Computed values

- YInHfTe5 (P-1): r²SCAN+rVV10 (remark: without spin-orbit coupling) calculated electronic band gap 0.06 eV
- rhombohedral Ba3Bi2 (R-3c, #167): r²SCAN+rVV10 density ρ 5.18 g/cm^3, atomisation energy per atom 3.42 eV/atom
- rhombohedral FeMgNiO6Ru (R3, #146): r²SCAN calculated electronic band gap 0.80 eV
- Mg2Ta8V3Be36C30 (P4/mmm): PBEsol volume per atom 8.0 Å^3/atom
- trigonal NiSi5 (P-3m1, #164): r²SCAN net spin moment 0.00 μB per atom
- tetragonal Ni9Sn (P4/mmm, #123), double counting: fixed, bands: r2scan, kelvin: 600: r²SCAN+DMFT at 600 K with a fixed double counting, paramagnetic DMFT gap in the paramagnetic phase 0.0 eV, maximum persistent local moment μ_loc (one Cartesian component, paramagnetic DMFT) 0.29 Bohr magnetons, highest DMFT-calculated instantaneous local moment along the quantization axis 1.03 Bohr magnetons
- cubic La2MgTe4 (Fd-3m, #227): the learned potential PET-MAD, at its own relaxed structure and not DFT's equilibrium volume predicted by a machine-learned interatomic potential 39.23 Å^3/atom, formation energy ΔEf with structures relaxed and evaluated by a machine-learned interatomic potential -1.590 eV/atom, formation energy with respect to competing phases, with relaxations and energies from the same ML interatomic potential 83 meV/atom
- trigonal HfPZn (P3m1, #156): r²SCAN+rVV10 volume per atom 17.2 Å^3/atom
- pyrochlore Gd2O7Ru2, double counting: following, bands: pbesol, kelvin: 600: PBEsol+DMFT at 600 K, paramagnetic Eg (DMFT, paramagnetic) 0.0 eV, maximum persistent local moment μ_loc (one Cartesian component, paramagnetic DMFT) 1.64 Bohr magnetons, highest DMFT-calculated instantaneous local moment along the quantization axis 2.06 Bohr magnetons
- ScFeC (P42/mmc): r²SCAN bulk modulus K 129 GPa
- orthorhombic CaSiSr(301) slab (Pnma, #62): r²SCAN γ_surf 0.56 J m-2
- Mn3NZn antiperovskite: r²SCAN enthalpy of formation -0.38 eV/atom